ZnCdTe₂ (space group Cm), holes in the valence band / r²SCAN+SOC / Seebeck coefficient at 600 K and a carrier concentration of 1e+18 cm⁻³ 554 μV K⁻¹ / Seebeck coefficient at 600 K and a carrier concentration of 1e+19 cm⁻³ 359 μV K⁻¹ / Seebeck coefficient at 600 K and a carrier concentration of 1e+20 cm⁻³ 179 μV K⁻¹ / Seebeck coefficient at 600 K and a carrier concentration of 1e+21 cm⁻³ 59 μV K⁻¹
VIrIn₇O₈ (space group F4̄3m) / r²SCAN+U and HSE06 / piezoelectric stress coefficient e33 maximized over crystal orientation 0.47 C m⁻² / longitudinal d_max 6.5 pC/N / maximum shear piezoelectric response d_shear 11.3 pC/N / magnitude of the piezoelectric charge constant under hydrostatic pressure 0.0 pC/N / maximum longitudinal g coefficient 39.8 mV m/N / max. thickness-mode k² 0.8 %